Calculated properties

When RbMo3Se3 (rubidium molybdenum selenide) (P63/m) is calculated with r2SCAN, the B$_{0}$ is 33 GPa. When CaPdZn$_{3}$ (Cmcm) is calculated with r2SCAN, the real part of the relative permittivity at 633 nm is -18 and the imaginary dielectric function ε$_{2}$(633 nm) is 12.